AuGeSb (P213) by BLYP (remark: doubtful: it includes the strain energy of another functional's geometry) → heat of formation 0.07 eV atom⁻¹
TiPtSTe3 (Pm) by rVV10 → heat of formation -0.61 eV atom⁻¹
Al3Bi2SbO6 (C2/m) by DFT (PBEsol) → heat of formation -1.96 eV atom⁻¹
MgAgSeSO6 (Cm) by r2SCAN+D3(BJ) → heat of formation -1.27 eV atom⁻¹
CdZn3S4 (Amm2) by r2SCAN meta-GGA → heat of formation -0.93 eV atom⁻¹
Li3Rh6Si2Ge (Immm) by HSE06 hybrid DFT → heat of formation -0.98 eV atom⁻¹
MgSnSe3 (R-3) by DFT (PBEsol) → heat of formation -0.65 eV atom⁻¹
VRe (Pm-3m) by r2SCAN meta-GGA → heat of formation -0.44 eV atom⁻¹
YZrZnCd (I4/mmm) by vdW-DF → heat of formation -0.22 eV atom⁻¹
Li3YSb2 (P-3m1) by r2SCAN meta-GGA → heat of formation -0.99 eV atom⁻¹
Ta3Se2 (I4/mmm) by PET-MAD-S 1.6 (machine-learned potential) (remark: doubtful: it includes the strain energy of another functional's geometry) → heat of formation -0.60 eV atom⁻¹
VCr3 (Fm-3m) by vdW-DF2 → heat of formation -0.06 eV atom⁻¹